Formula & Space group & Case & Method & Remark & Fermi-contact hyperfine coupling a for silicon-29 [MHz] & Anisotropic part b of the silicon-29 hyperfine interaction (where A∥ = a + 2b) [MHz] \\
\hline
4H-silicon carbide & - & Si self-interstitial, 4H polytype, charge -1, spin 1/2, about C1 symmetry, nucleus: Si with 4 C at 1.88 to 1.92 Å, 2.91 Å from the atom with the most spin & DFT-HSE06 & this charge is never the stable one; the isotropic part lacks core polarization & -3.37 & -1.23 \\
c-silicon & - & complex of F in an interstitial position and substitutional Au, charge +1, spin 1/2, about Cs symmetry, nucleus: Si with 4 Si at 2.34 to 2.35 Å, 3.72 Å from the atom with the most spin & DD-PBE0 on HSE06 geometries & the isotropic part lacks core polarization & -36.3 & -6.77 \\
β-silicon nitride & - & Fe in an interstitial position, charge 0, spin 1, about S6 symmetry, nucleus: Si with 4 N at 1.73 to 1.74 Å, 4.53 Å from the atom with the most spin, mean of 6 alike & DD-PBE0 on HSE06 geometries & the isotropic part lacks core polarization & 0.75 & -0.23 \\
alpha-quartz SiO2 & P3221 & Cu on Si's site, charge +1, spin 2, about C2 symmetry, nucleus: Si with 4 O at 1.60 to 1.65 Å, 3.08 Å from the atom with the most spin, mean of 2 alike & DD-PBE0 on HSE06 geometries & a lower, rearranged state exists; the isotropic part lacks core polarization & 4.70 & -0.40 \\